We ran PBEsol on r2SCAN+rVV10 geometries on a free-standing (111) film of 5 cation layers cut from rhombohedral (R3) HfO2 (indexed on a 5.1 × 5.1 × 5.1 Å cell, with 4 H2O taken up on each face per 44 Å² cell, faces named by its polarization as cut) (remark: not checked against measurements) and found that its parent-crystal ΔE vs. bulk monoclinic (P21/c) is 192.5 meV per cation.